Simulation summary

Q: What does r2SCAN meta-GGA give for AlInO2 [Cm] (remark: doubtful: it relaxed to a cell whose proportions differ from the given one's by over 8%)?
A: The reciprocal of the direction-averaged inverse hole effective mass is 0.344 m_0.